Calculations on SF4/Si(100)-(2×1)-H (one H bonded to each dimer atom) (coverage 0.85 per nm², reacted: split into SF2 (on Si) and 2 × F (on Si), 2 S-F bonds opened) with HSE06-D3//r2SCAN+rVV10 (remark: not checked against measurements; other products may be lower) yield a reaction energy for chemisorption from the gas, with reaction at the surface (negative = exothermic) of -2.33 eV. With rev-vdW-DF2//r2SCAN+rVV10, we obtain for acetone adsorbed on amorphous SiO2 with 2.1 OSiMe3 and 2.1 OH per nm² (coverage 0.69 per nm², reacted: C4H9O (with CH3 from the surface, on Si)) (remark: not checked against measurements; one small patch, and a learned potential made the glass; the surface is metastable, as it has a lower form; other products may be lower) a reaction energy for chemisorption from the gas, with reaction at the surface (negative = exothermic) of -1.52 eV. Calculations on TiBr4 on θ = 0.25 ML O (hcp hollows, 2×2) on Ru(0001) (coverage 0.99 per nm², reacted: split into TiBr3 (on O and Ru) and Br (on Ru), 1 Br-Ti bond opened) with r2SCAN+rVV10 (remark: not checked against measurements; other products may be lower) yield a reaction energy for chemisorption from the gas, with reaction at the surface (negative = exothermic) of -3.64 eV. Calculations on SiF4/m-HfO2(-111) (clean surface) (coverage 0.76 per nm², reacted: split into SiF3 (on Hf and O) and F (on Hf), 1 Si-F bond opened) with RPBE-D3//r2SCAN+rVV10 (remark: not checked against measurements; other products may be lower) yield a reaction energy for chemisorption from the gas, with reaction at the surface (negative = exothermic) of -1.68 eV. Calculations on ClF on the bare copper (111) surface (coverage 1.14 per nm², reacted: split into F (on Cu) and Cl (on Cu), 1 Cl-F bond opened) with vdW-DF2 (remark: the same calculation in r2SCAN+rVV10 missed its lab check) yield a reaction energy for chemisorption from the gas, with reaction at the surface (negative = exothermic) of -4.16 eV.